Simulation summary

According to r2SCAN ΔSCF, an In atom (with a share of the trapped electrons; neighbours O at 2.10, 2.19, 2.19 and 2.20 Å; nearest metal In at 2.80 Å; 3.04 Å from the defect) at interstitial H (charge -1; as a hydroxyl; nearest metals Zn at 2.5 Å, In at 2.7 Å, Ga at 2.9 Å, In at 3.0 Å and In at 3.0 Å) in amorphous InGaZnO4 cooled from the melt at 270 K/ps (remark: not checked against measurements; a learned potential made the glass; it may ionize in a larger cell; metals trap two of the electrons, and in HSE06 such forms are almost never as stable as charge +1; without the cell's charged background, about 0.2 eV higher per unit of positive charge) has a ΔEB(In 3d) with respect to the pristine-film In average of -0.76 eV.

According to r2SCAN ΔSCF, Pb_In in c-In2O3 (charge +1, on the In site with 6 O at 2.13 to 2.23 Å, atom: In with 6 O at 2.11 to 2.26 Å, 3.4 Å from the defect) (remark: such values missed their lab check, which had only other elements) has an In 3d BE shift referenced to the same crystallographic site in the pristine host of 0.41 eV, an In 3d XPS chemical shift vs. the mean of all indium sites in the defect-free crystal of 0.42 eV, an initial-state contribution to the In 3d core-level shift relative to the same site in the perfect crystal of 0.42 eV and a final-state contribution to the In 3d core-level shift relative to the same site in the perfect crystal of -0.01 eV.

At the LAK ΔSCF on r2SCAN geometries level, an In atom (neighbours O at 2.14, 2.16, 2.16, 2.27 and 2.34 Å; H at 1.99 Å; nearest metal Ga at 3.12 Å; 1.99 Å from the defect) at an O vacancy holding one H (charge +1; as H on metal; the missing O was bonded to 3 In; nearest metals In at 2.1 Å, In at 2.2 Å, In at 2.4 Å, In at 3.1 Å and In at 3.2 Å) in a-In–Ga–Zn–O with cation ratio In:Ga:Zn = 4:2:3 (remark: not checked against measurements; a learned potential made the glass; without the cell's charged background, about 0.2 eV higher per unit of positive charge) shows a ΔEB(In 3d) with respect to the pristine-film In average of 0.27 eV.

According to r2SCAN ΔSCF, an In atom (neighbours O at 2.13, 2.20, 2.22, 2.33 and 2.34 Å; H at 1.75 Å; nearest metal Zn at 3.03 Å; 1.75 Å from the defect) at interstitial H (charge -1; as H on metal; nearest metals In at 1.8 Å, Ga at 2.6 Å, Zn at 2.7 Å, Zn at 2.7 Å and In at 2.7 Å) in a-In–Ga–Zn–O with cation ratio In:Ga:Zn = 2:1:1 (remark: not checked against measurements; a learned potential made the glass; usually not the lowest form at this charge; includes a lasting rearrangement of the glass; without the cell's charged background, about 0.2 eV higher per unit of positive charge) has a ΔEB(In 3d) with respect to the pristine-film In average of -0.28 eV.

At the LAK ΔSCF on r2SCAN geometries level, an In atom (neighbours O at 2.05, 2.10, 2.17, 2.18 and 2.20 Å; nearest metal Zn at 3.00 Å; 3.73 Å from the defect) at interstitial H (charge +1; as a hydroxyl; nearest metals Zn at 2.3 Å, Zn at 2.3 Å, Zn at 2.7 Å, Zn at 2.7 Å and Ga at 2.8 Å) in a-In–Ga–Zn–O with cation ratio In:Ga:Zn = 2:1:3 (remark: not checked against measurements; a learned potential made the glass; without the cell's charged background, about 0.2 eV higher per unit of positive charge) shows a ΔEB(In 3d) with respect to the pristine-film In average of -0.05 eV.

According to LAK ΔSCF on r2SCAN geometries, a random atom in a-In–Ga–Zn–O with cation ratio In:Ga:Zn = 2:1:2 (defects: none) (remark: not checked against measurements; a learned potential made the glass) has an In 3d BE shift vs. the defect-free film's In mean (highest of 8 sites) of 0.22 eV, a dispersion (1 s.d.) of indium 3d core-level shifts among 8 sites of 0.22 eV, a mean shift in O 1s core-electron binding energy (ΔCEBE) across 32 sites, measured from the oxygen average in the defect-free film of -0.09 eV, an Eb(O 1s, lowest of 32 sites) − Eb(O 1s, defect-free film mean) of -0.72 eV, an O 1s BE shift vs. the defect-free film's O mean (highest of 32 sites) of 0.51 eV and a dispersion (1 s.d.) of oxygen 1s core-level shifts among 32 sites of 0.32 eV.

According to HSE06 ΔSCF on r2SCAN geometries, an In atom (neighbours O at 2.05, 2.06, 2.09, 2.22 and 2.36 Å; nearest metal Zn at 3.21 Å) in amorphous indium zinc oxide with an atomic In:Zn ratio of 1:1 (melt-quench model no. 4, without defects) (remark: not checked against measurements; a learned potential made the glass) has a ΔEB(In 3d) with respect to the pristine-film In average of 0.32 eV.

At the r2SCAN ΔSCF level, an In atom (with a share of the trapped electrons; neighbours O at 2.12, 2.17, 2.17, 2.33 and 2.47 Å; nearest metal In at 3.16 Å; 2.07 Å from the defect) at an O vacancy (charge 0; the missing O was bonded to 3 In and 1 Zn; nearest metals In at 1.7 Å, In at 2.1 Å, Zn at 2.3 Å, In at 2.4 Å and Zn at 3.3 Å) in a-In–Ga–Zn–O with cation ratio In:Ga:Zn = 4:1:1 (remark: not checked against measurements; a learned potential made the glass; it may ionize in a larger cell) shows a ΔEB(In 3d) with respect to the pristine-film In average of -0.05 eV.

According to r2SCAN ΔSCF, an In atom (neighbours O at 2.05, 2.15, 2.16 and 2.30 Å; H at 1.85 Å; nearest metal In at 3.22 Å; 1.85 Å from the defect) at an O vacancy holding two H (charge 0; as two H on metals; the missing O was bonded to 2 In, 1 Ga and 1 Zn; nearest metals In at 2.1 Å, In at 2.1 Å, Ga at 2.3 Å, Zn at 2.8 Å and Ga at 3.3 Å) in a-In–Ga–Zn–O with cation ratio In:Ga:Zn = 3:1:2 (remark: not checked against measurements; a learned potential made the glass; includes a lasting rearrangement of the glass) has a ΔEB(In 3d) with respect to the pristine-film In average of 0.10 eV.

At the r2SCAN ΔSCF level, an In atom (neighbours O at 2.00, 2.02, 2.10 and 2.14 Å; nearest metal In at 3.19 Å) in amorphous indium gallium oxide with an atomic In:Ga ratio of 1:1 (melt-quench model no. 4, without defects) (remark: not checked against measurements; a learned potential made the glass) shows a ΔEB(In 3d) with respect to the pristine-film In average of -0.44 eV.

At the HSE06 ΔSCF on r2SCAN geometries level, an In atom (neighbours O at 2.03, 2.08, 2.12, 2.33 and 2.36 Å; nearest metal In at 3.28 Å) in a-In–Ga–Zn–O with cation ratio In:Ga:Zn = 3:2:1 (melt-quench model no. 1, without defects) (remark: not checked against measurements; a learned potential made the glass) shows a ΔEB(In 3d) with respect to the pristine-film In average of 0.30 eV.

According to LAK ΔSCF on r2SCAN geometries, an In atom (neighbours O at 2.08, 2.12, 2.13, 2.15, 2.26 and 2.46 Å; nearest metal Zn at 3.02 Å) in a-In–Ga–Zn–O with cation ratio In:Ga:Zn = 5:1:6 (melt-quench model no. 4, without defects) (remark: not checked against measurements; a learned potential made the glass) has a ΔEB(In 3d) with respect to the pristine-film In average of -0.28 eV.

According to HSE06 ΔSCF on r2SCAN geometries, an In atom (with a share of the trapped electrons; neighbours O at 2.08, 2.18, 2.20 and 2.32 Å; nearest metal Zn at 3.10 Å; 3.29 Å from the defect) at an O vacancy holding one H (charge -1; as H on metal; the missing O was bonded to 4 Zn; nearest metals Zn at 1.9 Å, Zn at 2.1 Å, Zn at 2.1 Å, Zn at 2.8 Å and Zn at 3.0 Å) in a-In–Ga–Zn–O with cation ratio In:Ga:Zn = 1:1:4 (remark: not checked against measurements; a learned potential made the glass; it may ionize in a larger cell; metals trap two of the electrons, and in HSE06 such forms are almost never as stable as charge +1; without the cell's charged background, about 0.2 eV higher per unit of positive charge) has a ΔEB(In 3d) with respect to the pristine-film In average of -0.58 eV.

According to HSE06 ΔSCF on r2SCAN geometries, an In atom (with a share of the trapped electrons; neighbours O at 2.11, 2.17, 2.19, 2.24 and 2.27 Å; nearest metal In at 2.75 Å; 6.0 Å from the defect) at an O vacancy holding one H (charge -1; as H on metal; the missing O was bonded to 4 Ga; nearest metals Ga at 1.7 Å, Ga at 2.0 Å, Ga at 2.2 Å, Ga at 2.2 Å and Ga at 3.3 Å) in amorphous indium gallium oxide with an atomic In:Ga ratio of 1:2 (remark: not checked against measurements; a learned potential made the glass; it may ionize in a larger cell; metals trap two of the electrons, and in HSE06 such forms are almost never as stable as charge +1; without the cell's charged background, about 0.2 eV higher per unit of positive charge) has a ΔEB(In 3d) with respect to the pristine-film In average of -1.10 eV.

At the r2SCAN ΔSCF level, an In atom (with a share of the trapped electrons; neighbours O at 2.12, 2.24, 2.31, 2.33 and 2.33 Å; nearest metal Zn at 2.84 Å; 2.01 Å from the defect) at an O vacancy (charge 0; the missing O was bonded to 3 In and 1 Zn; nearest metals In at 2.0 Å, In at 2.0 Å, In at 2.7 Å, Zn at 2.7 Å and Zn at 2.9 Å) in amorphous In-Zn oxide (In:Zn = 1:3) (remark: not checked against measurements; a learned potential made the glass; it may ionize in a larger cell) shows a ΔEB(In 3d) with respect to the pristine-film In average of -0.44 eV.

According to LAK ΔSCF on r2SCAN geometries, an In atom (with a share of the trapped electrons; neighbours O at 2.10, 2.25, 2.28 and 2.29 Å; nearest metal In at 2.78 Å; 4.9 Å from the defect) at interstitial H (charge -1; as a hydroxyl; nearest metals Zn at 2.5 Å, Ga at 2.5 Å, Zn at 2.5 Å, In at 2.6 Å and In at 2.8 Å) in amorphous In-Ga-Zn oxide (In:Ga:Zn = 3:1:1) (remark: not checked against measurements; a learned potential made the glass; it may ionize in a larger cell; metals trap two of the electrons, and in HSE06 such forms are almost never as stable as charge +1; includes a lasting rearrangement of the glass; without the cell's charged background, about 0.2 eV higher per unit of positive charge) has a ΔEB(In 3d) with respect to the pristine-film In average of -0.28 eV.

At the HSE06 ΔSCF on r2SCAN geometries level, an In atom (neighbours O at 2.05, 2.09, 2.10 and 2.16 Å; nearest metal Ga at 3.17 Å; 2.1 Å from the defect) at an O vacancy (charge +2; the missing O was bonded to 2 In, 1 Ga and 1 Zn; nearest metals In at 2.1 Å, Ga at 2.2 Å, Zn at 2.5 Å, Zn at 3.6 Å and In at 3.6 Å) in a-In–Ga–Zn–O with cation ratio In:Ga:Zn = 1:3:2 (remark: not checked against measurements; a learned potential made the glass; without the cell's charged background, about 0.2 eV higher per unit of positive charge) shows a ΔEB(In 3d) with respect to the pristine-film In average of 0.36 eV.

According to LAK ΔSCF on r2SCAN geometries, an In atom (neighbours O at 2.06, 2.06, 2.06, 2.10 and 2.40 Å; nearest metal In at 3.17 Å; 2.39 Å from the defect) at an O vacancy (charge +2; the missing O was bonded to 3 In; nearest metals In at 1.7 Å, In at 2.3 Å, In at 2.4 Å, In at 3.1 Å and In at 3.3 Å) in a-In–Ga–Zn–O with cation ratio In:Ga:Zn = 10:1:1 (remark: not checked against measurements; a learned potential made the glass; includes a lasting rearrangement of the glass; without the cell's charged background, about 0.2 eV higher per unit of positive charge) has a ΔEB(In 3d) with respect to the pristine-film In average of -0.09 eV.

According to LAK ΔSCF on r2SCAN geometries, an In atom (with a share of the trapped electrons; neighbours O at 2.07, 2.13, 2.17 and 2.34 Å; nearest metal Ga at 2.88 Å; 1.51 Å from the defect) at an O vacancy (charge 0; the missing O was bonded to 2 In and 1 Ga; nearest metals In at 1.5 Å, In at 1.8 Å, Ga at 1.9 Å, Ga at 3.5 Å and In at 3.6 Å) in amorphous indium gallium oxide with an atomic In:Ga ratio of 2:1 (remark: not checked against measurements; a learned potential made the glass) has a ΔEB(In 3d) with respect to the pristine-film In average of -0.72 eV.

According to HSE06 ΔSCF on r2SCAN geometries, an In atom (neighbours O at 2.10, 2.10, 2.12, 2.17 and 2.21 Å; nearest metal In at 3.17 Å; 2.52 Å from the defect) at an O vacancy (charge +2; the missing O was bonded to 3 In and 1 Ga; nearest metals Ga at 1.9 Å, In at 2.3 Å, In at 2.5 Å, In at 2.5 Å and In at 3.4 Å) in amorphous indium gallium oxide with an atomic In:Ga ratio of 3:1 (remark: not checked against measurements; a learned potential made the glass; includes a lasting rearrangement of the glass; without the cell's charged background, about 0.2 eV higher per unit of positive charge) has a ΔEB(In 3d) with respect to the pristine-film In average of 0.18 eV.

According to LAK ΔSCF on r2SCAN geometries, an In atom (neighbours O at 2.06, 2.07, 2.13, 2.28 and 2.62 Å; nearest metal Zn at 3.10 Å; 2.89 Å from the defect) at interstitial H (charge +1; as a hydroxyl; nearest metals Zn at 2.4 Å, Zn at 2.5 Å, Zn at 2.7 Å, Ga at 2.9 Å and In at 2.9 Å) in amorphous In-Ga-Zn oxide (In:Ga:Zn = 1:3:6) (remark: not checked against measurements; a learned potential made the glass; without the cell's charged background, about 0.2 eV higher per unit of positive charge) has a ΔEB(In 3d) with respect to the pristine-film In average of 0.70 eV.

At the HSE06 ΔSCF level, an In atom (bonded to 5 O at 2.05 to 2.18 Å; 2.5 Å from the defect's centre; 5.0 Å into the amorphous In3GaZn2O8 from the interface) at an O vacancy with added F (charge +1; 2.6 Å into the amorphous In3GaZn2O8 from the interface) in a stack of amorphous Al2O3 on amorphous In3GaZn2O8 (remark: atoms' shifts narrowly missed their lab check; one small model of the interface) shows an In 3d binding energy shift relative to the average inside the defect-free amorphous In3GaZn2O8 of 0.34 eV.

At the LAK ΔSCF on r2SCAN geometries level, an In atom (neighbours O at 2.11, 2.15, 2.17, 2.20, 2.32 and 2.32 Å; nearest metal Zn at 3.11 Å) in a-In–Ga–Zn–O with cation ratio In:Ga:Zn = 1:1:2 (melt-quench model no. 4, without defects) (remark: not checked against measurements; a learned potential made the glass) shows a ΔEB(In 3d) with respect to the pristine-film In average of -0.01 eV.